We ran PBE on a substitutional Ga impurity at the Si site (Ga_Si) (site 2 of 6) in Si6C5Ge (Cm) (8.33% Ga-doped) and found that its density of states within about 0.4 eV of the Fermi energy is 0.057 states/eV per atom.
We ran r2SCAN+SOC on P substituting for N (next to 1 Mo and 3 W) in WMoN2 (P3m1) (1 in 18) and found that its density of states within about 0.4 eV of the Fermi energy is 0.611 states/eV per atom.
We ran r2SCAN on a neutral H interstitial in ScTaCo2 (P4/mmm) (32-atom cell) and found that its density of states within about 0.4 eV of the Fermi energy is 0.487 states/eV per atom, its spin polarization ratio near the Fermi energy is 70.55 %, its total spin moment ms of the cell is 17.02 μ_B and its highest spin magnetic moment among all atomic sites is 1.415 μ_B.
When Si5C (P-6m2) is calculated with r2SCAN, the density of states within about 0.4 eV of the Fermi energy is 0.104 states/eV per atom.
When a neutral Ru vacancy in TiTaRu2 (Fm-3m) (32-atom cell) is calculated with PBE (remark: doubtful), the density of states within about 0.4 eV of the Fermi energy is 0.666 states/eV per atom.
When a neutral Sn-on-Ge antisite (Sn_Ge) in ordered Sn0.5Ge0.5 (R-3m) (28 atoms per supercell) is calculated with SCAN, the density of states within about 0.4 eV of the Fermi energy is 0.072 states/eV per atom.
When Zr4NbN5 (C2/m) is calculated with r2SCAN, the density of states within about 0.4 eV of the Fermi energy is 0.323 states/eV per atom.
When a substitutional Pb impurity at the Sb site (Pb_Sb) in CuMnSb (I-4m2) (1 of 8 replaced) is calculated with LDA, the density of states within about 0.4 eV of the Fermi energy is 0.523 states/eV per atom, the total spin moment ms of the cell is 0.079 μ_B and the highest spin magnetic moment among all atomic sites is 3.664 μ_B.
We ran r2SCAN on a freestanding sheet of MoNbS4 (remark: doubtful) and found that its density of states within about 0.4 eV of the Fermi energy is 0.433 states/eV per atom.
When PtAs (11-20) (P63/mmc) (t_film = 5.8 Å) is calculated with PBEsol (remark: doubtful), the density of states within about 0.4 eV of the Fermi energy is 0.543 states/eV per atom.
We ran GFN1-xTB (tight binding) on Sb substituting for Ti in a sheet of TiSe2 (under +3% of biaxial strain in its plane, 25% Sb) and found that its density of states within about 0.4 eV of the Fermi energy is 0.863 states/eV per atom.
When Pt2SSe3 (Pm) is calculated with LDA (remark: doubtful: the average over energy may be far from the value at the Fermi level itself, and can even change the other way), the density of states within about 0.4 eV of the Fermi energy is 0.224 states/eV per atom.
We ran PBE on Ti2TaN3 (P-3m1) and found that its density of states within about 0.4 eV of the Fermi energy is 0.421 states/eV per atom.
When a substitutional F impurity at the O site (F_O) (site 4 of 4) in HfWO4 (Pc) (1 of 16 replaced) is calculated with r2SCAN, the density of states within about 0.4 eV of the Fermi energy is 0.326 states/eV per atom.
We ran PBEsol on ordered CdSe0.75S0.25 (Pm-3m) and found that its density of states within about 0.4 eV of the Fermi energy is 0.139 states/eV per atom.
When a neutral Ta-on-Nb antisite (Ta_Nb) in ordered Ta0.5Nb0.5C (R-3m) (28 atoms per supercell) is calculated with PBEsol, the density of states within about 0.4 eV of the Fermi energy is 0.332 states/eV per atom.